Simulation summary

According to PBEsol, RbCuCl3 in I4/mcm, No. 140 has a formation energy of -1.18 eV per atom.
At the HSE06 level, Ga2Al2PSb2As in Pmm2 shows a formation energy of -0.37 eV per atom.
According to HSE06, La4AuZn2Al in C2/m, No. 12 (remark: doubtful: it includes the strain energy of another functional's geometry) has a formation energy of -0.47 eV per atom.
At the HSE06 level, Ta2VN3 in R32, No. 155 shows a formation energy of -1.29 eV per atom.
According to rev-vdW-DF2, Ag2Au2AsP3O8 in Pm, No. 6 has a formation energy of -1.04 eV per atom.
According to SCAN+rVV10, BaSr8As6 in R-3, No. 148 (remark: doubtful: it includes the strain energy of another functional's geometry) has a formation energy of -1.27 eV per atom.
At the r2SCAN+D3(BJ) level, TaI3Br in C2/m, No. 12 shows a formation energy of -0.90 eV per atom.
At the rVV10 level, ScInSnF6 in P3, No. 143 shows a formation energy of -2.98 eV per atom.